monoclinic Rb2Ca2O3 (space group P21/c)
functional: r²SCAN shifted to the HSE06 gap
optical absorption edge at 1 μm⁻¹ (direct transitions only): 4.36 eV
calculated absorption edge offset above E_g: 0.48 eV
optical absorption edge at 10 μm⁻¹ (direct transitions only): 5.21 eV
linear absorption coefficient (direct transitions, 589 nm): 0.00 per μm
photovoltaic efficiency limit of a 0.5 μm film from direct optical transitions: 0.0 %

hexagonal TlVCl3 (space group P63/mmc)
functional: r²SCAN+U+rVV10 shifted to the HSE06 gap
optical absorption edge at 1 μm⁻¹ (direct transitions only): 3.69 eV
calculated absorption edge offset above E_g: 0.18 eV
optical absorption edge at 10 μm⁻¹ (direct transitions only): 5.00 eV
linear absorption coefficient (direct transitions, 589 nm): 0.00 per μm
photovoltaic efficiency limit of a 0.5 μm film from direct optical transitions: 0.6 %